r2SCAN gives the Ca-Pd compound Ca3Pd [Pnma] a volume per atom of 31.5 Å³/atom.

r2SCAN gives LiRhSe2 (lithium rhodium selenide) [P3m1] a ρ of 5.62 g cm⁻³, an energy relative to the most stable decomposition products of 72 meV per atom and a cohesive energy per atom of 3.81 eV per atom.

r2SCAN+rVV10 predicts that TlBr (thallium bromide) [P42/nmc] has a ρ of 6.95 g cm⁻³, an energy relative to the most stable decomposition products of 32 meV per atom and a cohesive energy per atom of 2.84 eV per atom. As measured, TlBr (CsCl type, Pm-3m) has a density of 7.453 g/cm³ (powder, 301 K, X-ray diffraction) and a cohesive energy of 2.389 eV per atom.

r2SCAN predicts that TiOF [P4/mmm] has a ΔEf of -3.38 eV per atom.

r2SCAN+U+rVV10 predicts that CuFeCl4 (copper iron chloride) [Cmcm] has a largest local moment of 3.72 μB, a volume magnetization μ0M of 0.00 T and an energy change from FM to the most stable non-FM ordering of -7.2 meV per magnetic atom.

r2SCAN gives Ag2 S4 Si1 Zn1 [Pc] a ρ of 4.36 g cm⁻³ and an energy relative to the most stable decomposition products of -16 meV per atom. As measured, Ag2 S4 Si1 Zn1 (Pc) has a density of 4.366 g/cm³ (monoclinic, calculated from X-ray cell).

HSE06 predicts that Ru2O5 (ruthenium oxide) [C2/c] has a calculated lowest direct bandgap of 1.18 eV.

r2SCAN predicts that H2 O2 Pb1 [Fdd2] has a net magnetic moment μ of 0.00 μ_B/atom.